With r²SCAN+rVV10, we obtain for FrNa2NbS4 (I-42m) a ΔHf of -1.33 eV/atom.